First-principles data

Q: What does r²SCAN give for Ba2Nb2O7 in Cmc21 (at 300 K)?
A: The phonon frequency at 50% of cumulative κ_lat (grain size 100 nm) is 96 cm^-1 and the phonon frequency at 90% of cumulative κ_lat (grain size 100 nm) is 347 cm^-1.

Q: What does HSE06+SOC give for hole carriers in Na4MgSi2Se6 in No. 5?
A: The Seebeck coefficient at 600 K and a carrier concentration of 1e+18 cm⁻³ is 728 uV/K, the Seebeck coefficient at 600 K and a carrier concentration of 1e+19 cm⁻³ is 530 uV/K, the Seebeck coefficient at 600 K and a carrier concentration of 1e+20 cm⁻³ is 333 uV/K and the Seebeck coefficient at 600 K and a carrier concentration of 1e+21 cm⁻³ is 142 uV/K.

Q: What does r2SCAN+U and HSE06 give for tetragonal La2CoO4 in I4/mmm?
A: The high-frequency dielectric constant ε∞ is 4.69, the ionic contribution to the dielectric constant is 48.3, the refr. index is 2.17, the optical anisotropy Δn is 0.079, the below-bandgap Fresnel reflectance is 0.136 and the αe is 12.6 Å³ per formula unit.

Task: estimate the r2SCAN+U result for RbAg2FeV2O8 in P-3.
Answer: NN V–O separation 1.66 angstrom, NN Fe–O separation 2.01 angstrom, NN Ag–O separation 2.32 angstrom and NN Rb–O separation 3.03 angstrom

Q: What does r²SCAN give for Ba2CuO2Cl in R-3m?
A: The NN Cu–O separation is 1.79 angstrom, the NN Ba–O separation is 2.57 angstrom and the NN Ba–Cl separation is 3.34 angstrom.

Q: What does r²SCAN give for orthorhombic dysprosium aluminate?
A: The temperature coefficient of the valence band edge at 300 K (fixed lattice) is 0.31 meV/K, the zero-point renormalization of the valence band maximum at fixed lattice parameters is 285 meV and the electron–phonon renormalisation of the valence band maximum at 300 K with fixed lattice parameters is 330 meV.

Task: estimate the r2SCAN+rVV10 result for Cu2MgSnTe4 in No. 82.
Answer: rms displacement of Cu along c at 298 K 0.135 angstrom, Cu RMS displacement ⊥ c at 298 K 0.140 angstrom, rms displacement of Mg along c at 298 K 0.134 angstrom, Mg RMS displacement ⊥ c at 298 K 0.133 angstrom, rms displacement of Sn along c at 298 K 0.114 angstrom and Sn RMS displacement ⊥ c at 298 K 0.112 angstrom

Q: What does r2SCAN+U give for Ag2NiO2 in R-3m (remark: may be too low, without LO-TO splitting)?
A: The phonon cutoff frequency is 460 cm^-1.

Q: What does r2SCAN+rVV10 give for Sr3Bi2Te2S4 in No. 166?
A: The phonon free energy Fph(50 K) is 24 meV/atom, the phonon free energy Fph(100 K) is 18 meV/atom, the phonon free energy Fph(200 K) is -6 meV/atom, the phonon free energy Fph(298 K) is -42 meV/atom, the phonon free energy Fph(600 K) is -196 meV/atom and the phonon free energy Fph(1000 K) is -459 meV/atom.

Q: What does r2SCAN+SOC give for holes in SrYCuTe3 in Cmcm (remark: The undoped crystal's own electrons and holes change the coefficient by 10 μV/K or more up to 10¹⁹ per cm³ at 900 K, and the second set's often at heavier doping and lower temperature too. Those values hang on the gap, and on giving electrons and holes the same relaxation time. r2SCAN usually makes a gap too narrow. HSE06 gives these bands a gap of 0.97 eV)?
A: The highest power factor normalised by the relaxation time at 300 K with a Seebeck coefficient of magnitude no less than 100 microvolts per K is 3.7 ×10¹⁰ W/(m K² s).

Q: What does r²SCAN give for GaPO3Se in No. 1 (remark: signs depend on the cell's orientation)?
A: The optical-phonon contribution to the Pockels tensor element r53 is -0.23 pm/V, the optical-phonon contribution to the Pockels tensor element r31 is -0.44 pm/V, the optical-phonon contribution to the Pockels tensor element r62 is 0.58 pm/V, the optical-phonon contribution to the Pockels tensor element r21 is 0.28 pm/V, the optical-phonon contribution to the Pockels tensor element r13 is 1.02 pm/V and the optical-phonon contribution to the Pockels tensor element r63 is -0.58 pm/V.

Q: What does HSE06+SOC give for HgP2 in Pna21?
A: The Seebeck coefficient at zero doping and T = 900 K is 23 uV/K.